| crystal | space group | method | avg. Bader charge (Cu) [e] | avg. Bader charge (Nb) [e] | avg. Bader charge (O) [e] |
|---|---|---|---|---|---|
| CuNb2O6 | C2 | r2SCAN+U | 1.31 | 2.88 | -1.18 |